Calculated properties

We ran LAK + Landauer transport on interstitial C at the asymmetric 61.9° grain boundary (1 -5 5)/(-7 -1 1) (Σ17) in fluorite CoSi2 (site ranked 1 of 107 from the most stable by a learned potential, 0.99 solute atoms per nm²) (remark: the same calculation in r2SCAN missed its lab check on pure metals' clean boundaries; may depend on the cell's size; may not be converged) and found that its solute-induced increase in specific grain boundary resistance is -0.65 fΩ m², its AR is 2.44 fΩ m², its ⟨R⟩ for electrons impinging from the (1 -5 5) grain is 66.0 %, its ⟨R⟩ for electrons impinging from the (-7 -1 1) grain is 65.6 % and its G/A (Landauer) is 0.2702 ×10¹⁵ S/m².
We ran LAK + Landauer transport on the chlorine impurity at a Σ13 (320)/[001] symmetric tilt grain boundary in face-centered cubic copper (sitting substitutionally on Cu positions, solute excess counted as 4.34 solute atoms per nm²) (remark: the same calculation in r2SCAN missed its lab check on pure metals' clean boundaries; the solute changed the boundary's structure; may not be converged) and found that its solute-induced increase in specific grain boundary resistance is 0.844 fΩ m², its AR is 0.965 fΩ m², its electron reflection coefficient R (mean) is 52.9 % and its G/A (Landauer) is 0.5481 ×10¹⁵ S/m².
We ran r2SCAN + Landauer transport on C at the asymmetric 61.9° grain boundary (1 -5 5)/(-7 -1 1) (Σ17) in bcc Mo (most stable arrangement found, 2.82 solute atoms per nm²) (remark: this method missed its lab check on pure metals' clean boundaries) and found that its solute-induced increase in specific grain boundary resistance is 0.157 fΩ m², its AR is 1.11 fΩ m², its ⟨R⟩ for electrons impinging from the (1 -5 5) grain is 55.9 %, its ⟨R⟩ for electrons impinging from the (-7 -1 1) grain is 58.3 % and its G/A (Landauer) is 0.5153 ×10¹⁵ S/m².
We ran r2SCAN + Landauer transport on Ti at the Σ7 (0001) twist grain boundary in hcp Ru (substituting for Ru, 2.26 solute atoms per nm²) (remark: this method missed its lab check on pure metals' clean boundaries; the solute changed the boundary's structure; may not be converged) and found that its solute-induced increase in specific grain boundary resistance is 0.051 fΩ m², its AR is 0.679 fΩ m², its electron reflection coefficient R (mean) is 53.4 % and its G/A (Landauer) is 0.7865 ×10¹⁵ S/m².
We ran LAK + Landauer transport on the Σ75 (3 -4 0)/(2 -11 10) asymmetric GB (52.2°) of CsCl-type RuAl with Al occupying Ru sites (most favorable arrangement found at an antisite density of 3.0 nm⁻²) (remark: the same calculation in r2SCAN missed its lab check on pure metals' clean boundaries; includes any change in the boundary's own structure) and found that its solute-induced increase in specific grain boundary resistance is 0.77 fΩ m².
When the MnP-type NiSi (110) twin boundary with Zn in place of Si (solute coverage of 1.47 nm⁻²) is calculated with r2SCAN + Landauer transport (remark: this method missed its lab check on pure metals' clean boundaries; may not be converged), the solute-induced increase in specific grain boundary resistance is 0.050 fΩ m², the AR is 1.22 fΩ m², the electron reflection coefficient R (mean) is 42.4 % and the G/A (Landauer) is 0.3485 ×10¹⁵ S/m².
We ran r2SCAN + Landauer transport on Ta at the Σ11 (113)[1-10] symmetric tilt grain boundary in fcc Rh (sitting substitutionally on Rh positions, solute excess counted as 8.35 solute atoms per nm²) (remark: this method missed its lab check on pure metals' clean boundaries; the solute hardly binds there; the solute's site lies off the boundary plane; may not be converged) and found that its solute-induced increase in specific grain boundary resistance is 0.45 fΩ m², its AR is 0.644 fΩ m², its electron reflection coefficient R (mean) is 60.3 % and its G/A (Landauer) is 0.9362 ×10¹⁵ S/m².
We ran LAK + Landauer transport on interstitial hydrogen at the Σ3 (112)[1-10] symmetric tilt grain boundary in NiAl with the CsCl structure (solute coverage of 4.98 nm⁻²) (remark: the same calculation in r2SCAN missed its lab check on pure metals' clean boundaries) and found that its solute-induced increase in specific grain boundary resistance is 0.057 fΩ m², its AR is 0.363 fΩ m², its electron reflection coefficient R (mean) is 27.5 % and its G/A (Landauer) is 0.7579 ×10¹⁵ S/m².
When Mg substituting for Sc at the Σ5 (210)[001] symmetric tilt grain boundary in L12 Al3Sc (0.89 solute atoms per nm²) is calculated with r2SCAN + Landauer transport (remark: this method missed its lab check on pure metals' clean boundaries; may not be converged), the solute-induced increase in specific grain boundary resistance is 0.24 fΩ m², the AR is 1.78 fΩ m², the electron reflection coefficient R (mean) is 50.6 % and the G/A (Landauer) is 0.2846 ×10¹⁵ S/m².
We ran PBEsol + spin-orbit coupling + Landauer transport on C at the Σ9 (114)[1-10] symmetric tilt boundary in body-centred cubic W (interstitial occupancy, solute areal density of 1.17×10¹⁴ cm⁻²) (remark: the same calculation in r2SCAN missed its lab check on pure metals' clean boundaries; may not be converged) and found that its solute-induced increase in specific grain boundary resistance is -0.030 fΩ m², its AR is 1.57 fΩ m², its electron reflection coefficient R (mean) is 55.9 % and its G/A (Landauer) is 0.3558 ×10¹⁵ S/m².
We ran PBEsol + Landauer transport on interstitial N at the (211) twin boundary in θ-CuAl2 (2.71 solute atoms per nm²) (remark: the same calculation in r2SCAN missed its lab check on pure metals' clean boundaries; may include another fault beside the boundary; may not be converged) and found that its solute-induced increase in specific grain boundary resistance is 0.112 fΩ m², its AR is 0.979 fΩ m², its electron reflection coefficient R (mean) is 49.2 % and its G/A (Landauer) is 0.5020 ×10¹⁵ S/m².
We ran PBEsol + Landauer transport on Al segregated at the fcc Ir Σ5 (210)[001] symmetric tilt GB (sitting substitutionally on Ir positions, solute excess counted as 3.03 solute atoms per nm²) (remark: the same calculation in r2SCAN missed its lab check on pure metals' clean boundaries; may not be converged) and found that its solute-induced increase in specific grain boundary resistance is 0.316 fΩ m², its AR is 0.764 fΩ m², its electron reflection coefficient R (mean) is 61.2 % and its G/A (Landauer) is 0.8010 ×10¹⁵ S/m².
We ran LAK + Landauer transport on interstitial B at the (112)[1-10] symmetric tilt grain boundary in C11b MoSi2 (2.44 solute atoms per nm²) (remark: the same calculation in r2SCAN missed its lab check on pure metals' clean boundaries; may not be converged; sensitive to the cell, as the crystal has few channels) and found that its solute-induced increase in specific grain boundary resistance is -2.2 fΩ m², its AR is 14.2 fΩ m², its electron reflection coefficient R (mean) is 62.3 % and its G/A (Landauer) is 0.04392 ×10¹⁵ S/m².
When Cl substituting for Ti at the (113) twin boundary in C54 TiSi2 (1.4 solute atoms per nm², with a the shortest axis and c the longest) is calculated with r2SCAN + Landauer transport (remark: this method missed its lab check on pure metals' clean boundaries; may not be converged), the solute-induced increase in specific grain boundary resistance is 0.57 fΩ m², the AR is 2.24 fΩ m², the electron reflection coefficient R (mean) is 57.4 % and the G/A (Landauer) is 0.2562 ×10¹⁵ S/m².